DD-r²SCANH run on monoclinic C6H10F6N2Si (P2/c), at 4 GPa finished: computed band-gap energy = 7.17 eV
HISS run on orthorhombic In4AuAg (Amm2) finished: computed band-gap energy = 0.00 eV
DD-PBE0 run on Ag3NbS3Se (R3m) finished: computed band-gap energy = 2.88 eV
HSE12 run on orthorhombic Mo5CrTa6 (Immm), +3% biaxial strain in the (010) plane, other dimensions held finished: computed band-gap energy = 0.00 eV
MS2 run on monoclinic PTeSe3 (P21/m), at 6 GPa finished: computed band-gap energy = 0.00 eV
SCAN run on Sn5Te6 (R-3m) finished: computed band-gap energy = 0.00 eV
HSE06@PBE run on monoclinic InAlCdS2Te2 (C2) finished: computed band-gap energy = 1.87 eV
GGA-PBEsol run on HfTaTi2O8 (C2/m), on the lattice of HfTaNb2O8 finished: computed band-gap energy = 0.00 eV
GGA-PBEsol run on tetragonal Al4RhLaSi2 (P4/mmm) finished: computed band-gap energy = 0.00 eV
B1WC run on triclinic AgV2O6 (P-1) finished: computed band-gap energy = 1.61 eV
HSE run on orthorhombic Zn2Co3B2 (Cmmm), no spin finished: computed band-gap energy = 0.00 eV
DFT-LDA run on monoclinic Zn2Si2P3Sb (C2), on the lattice of Zn2Si2As3Sb finished: computed band-gap energy = 0.83 eV
rev-vdW-DF2 run on triclinic In2Si4O11 (P-1) finished: computed band-gap energy = 2.01 eV
HSE run on NiAs-type NbS (P63/mmc), +1.5% uniaxial strain along [1-100] finished: computed band-gap energy = 0.00 eV
MS-PBEl run on SrMg4Ge3 (P4/mmm) finished: computed band-gap energy = 0.00 eV
vdW-DF2 run on trigonal Pb3Pt2 (P-3m1) finished: computed band-gap energy = 0.00 eV